Calculated properties

[optB86b-vdW] ThB6 (Pm-3m), -0.8% biaxial strain in the (001) plane: density of states within about 0.2 eV of the Fermi level = 0.226 states/eV per atom
[WC] tetragonal strontium hafnate (#140): computed band gap = 4.01 eV [expt.: SrHfO3 (cubic perovskite, Pm-3m): band gap 6.1 eV]
[PBE+D3(BJ)] MoW3S8 (R3m), -2.25% biaxial strain in the (0001) plane, other dimensions held: energy relative to the unstrained cell = 17.99 meV/atom, mean in-plane stress, positive in tension = -7.536 GPa
[PET-MAD-S 1.6 (machine-learned potential)] ordered Cd0.5Hg0.5Se (#160): volume = 29.3 Å³ per atom
[PBE+U] Ni7O8Zn (#38): net moment = 0.12 μB per atom
[PET-OMAD-S (machine-learned potential)] SSeSn, nanosheet, biaxial strain ε∥ = +3% (remark: without LO-TO splitting): top optical phonon = 302 cm⁻¹
[DFT (PBE)] TiNbCN (R3m): energy of formation = -1.11 eV per atom
[DFT (PBEsol)] GaSb (P4/mmm), on the lattice of AlSb: density of states within about 0.2 eV of the Fermi level = 0.516 states/eV per atom, mean Fermi velocity = 13.13 10⁵ m/s
[GW (G₀W₀@PBEsol)] Zn2SnSiO6 (R3): computed band gap = 4.17 eV
[r2SCAN meta-GGA] CGePb (#156): computed band gap = 0.00 eV
[SevenNet-0+D3(BJ) (machine-learned potential)] O2SnZn (#99): volume = 15.0 Å³ per atom
[DFT (PBEsol)] ordered In1.5Al0.5O3 (#146), ordering with R3 symmetry, 50% of pairs unlike: lattice constant a = 5.337 Å, lattice constant c = 14.07 Å, density = 6.711 g/cm³, mean distance to the nearest neighbour = 1.996 Å